| compound | symmetry | case | functional | remark | result |
|---|---|---|---|---|---|
| Heusler CuNi2Sn | - | under uniaxial strain of +1.5% in the [001] direction | r2SCAN | - | volumetric mass density 9.583 g/cm³; mean NN distance 2.565 angstrom; shortest Cu–neighbor distance in the first coordination shell 2.565 angstrom; longest center-to-vertex distance in the Cu coordination polyhedron 2.565 angstrom; average lateral strain -0.741 % |
| monoclinic CoNi2 intermetallic | C2/m | under uniaxial strain of -2% in the [010] direction | PET-OMat-S (machine-learned potential) | - | V/N 10.7 Å³ per atom |
| hexagonal Ru7Pt intermetallic | P-6m2 | - | r2SCAN | - | density of electronic states g(E) within roughly 0.2 eV on either side of the Fermi level 0.835 states/eV per atom |
| monoclinic CNTi2 | C2/m | - | WC | - | density of electronic states g(E) within roughly 0.2 eV on either side of the Fermi level 0.327 states/eV per atom |
| HfSnGe2O8 | C2/m | - | PBEsol | - | low-frequency dielectric constant 16.5 |
| Co2PdPt4 | I4mm | - | HSE06 | - | net magnetization 0.88 μB per atom |
| Sr2Ni4Mg3Zn3 | P6/mmm | - | LAK | - | density of electronic states g(E) within roughly 0.4 eV on either side of the Fermi level 0.493 states/eV per atom |
| orthorhombic GeIr2Si3Ti4 | Amm2 | - | WC | doubtful: it includes the strain energy of another functional's geometry | formation enthalpy -0.87 eV atom⁻¹ |
| MoCu3 | Pmmm | - | optB88-vdW | doubtful: it includes the strain energy of another functional's geometry | relative total energy (Pmmn phase taken as zero) -114.8 meV atom⁻¹ |
| hexagonal Ni3CuInBi intermetallic | P-6m2 | - | RPA@r2SCAN | - | formation enthalpy 0.09 eV atom⁻¹ |
| monoclinic C4S6 | P21/c | -1% (010) biaxial strain | r2SCAN+D3(BJ) | doubtful | electron effective mass m* 1.67 mₑ |
| HgZn6S7 | R3m | - | BEEF-vdW | doubtful: it includes the strain energy of another functional's geometry | formation enthalpy -0.73 eV atom⁻¹ |